First-principles data

An ultrathin sheet of monoclinic ordered SnSe1.25S0.75 [Cm, no. 8] (3 layers) was studied in r2SCAN+D3(BJ)-ATM (remark: doubtful), where its electron effective mass m* equals 0.35 m_0.
Within LDA, Sn3SSe5 [Cm] is found to have an electron effective mass m* of 0.30 m_0.
Within LDA, orthorhombic InGa2AlP4 [Amm2, no. 38] is found to have an electron effective mass m* of 0.19 m_0.
Within PW91, monoclinic Cd4SeS2Te [Pm, no. 6] is found to have an electron effective mass m* of 0.07 m_0.